DFT results

Crystal, Symmetry, Method, Remark, Bulk modulus [GPa]
Cd1 Se2 Te1 Zn2, "P3m1, trigonal", GGA-PBEsol, -, 53
RbLiO2 (rubidium lithium oxide), "P63/mmc, hexagonal", SevenNet-0 (machine-learned potential), -, 58
RbSnInF6, P1, GGA-PBEsol, -, 14
Ba2 Bi2 O2 Se3, "C2/m, monoclinic", GGA-PBEsol, -, 42
La6P4TeSe, C2/m, PET-OMat-S (machine-learned potential), -, 67
CaPd5 intermetallic, "P6/mmm, hexagonal", GGA-PBEsol, -, 138
Mo6AlSn intermetallic, "Pm-3, cubic", PET-OMAD-S (machine-learned potential), -, 226
Zr3V2Zn intermetallic, "P4/mmm, tetragonal", HSE, not the ground state; doubtful: it relaxed to a cell whose proportions differ from the given one's by over 8%, 113
Bi1 La1 Na2 S1 Se3, "Pm, monoclinic", GGA-PBEsol, -, 38
Ag2 Ba2 Lu2 S5 Se1, "Cm, monoclinic", MACE-MPA-0 (machine-learned potential), -, 54
In4Al2NSb2As3, Pm, GGA-PBEsol, -, 59
Nb1 P1 Si1 W1, "Imm2, orthorhombic", GGA-PBEsol, -, 215
Al2 S1 Se1 Te1, "Cc, monoclinic", GGA-PBEsol, -, 24
YGaN2 (yttrium gallium nitride), "P2/m, monoclinic", GGA-PBEsol, -, 174
W4MoN5 (tungsten molybdenum nitride), "P-6m2, hexagonal", MACE-MPA-0 (machine-learned potential), -, 476
O6 Si2 Ti1, "C2, monoclinic", GGA-PBEsol, -, 19
CuPb2As3 (copper lead arsenide), "Cc, monoclinic", GGA-PBEsol, -, 55
Mn2CoGa intermetallic, "P4mm, tetragonal", GGA-PBEsol, doubtful, 186
MgLa2Y, P4mm, MACE-MPA-0 (machine-learned potential), -, 32
Ti2IrAl3 intermetallic, "R-3m, rhombohedral", HSE, -, 163
ZnLuNO, Pmma, SevenNet-l3i5 (machine-learned potential), -, 123
Sc3Pt2 intermetallic, "P-3m1, trigonal", HSE, -, 117
B1 Ga1 P4 Sc2, "Pm, monoclinic", PET-OMat-S (machine-learned potential), -, 74
NaLiZnSe2 (sodium lithium zinc selenide), "P3m1, trigonal", LDA, -, 40
Sn2CGe, P3m1, GGA-PBEsol, -, 75
As1 O6 Sb1 Sr1, "P312, trigonal", PET-OMAD-S+D3(BJ) (machine-learned potential), -, 107
Sr2ScAg3, P4/mmm, PET-OMat-S (machine-learned potential), -, 40
HfTi3S8, R-3m, PET-OMAD-S (machine-learned potential), -, 48
TiNb2VN4 (titanium niobium vanadium nitride), "Pmm2, orthorhombic", GGA-PBEsol, -, 326
V5Fe, P4/mmm, HSE, -, 228
CaNa2SiSTe3, Cm, GGA-PBEsol, -, 25
Br3 Cl3 N2 Y4, "Cm, monoclinic", GGA-PBEsol, -, 21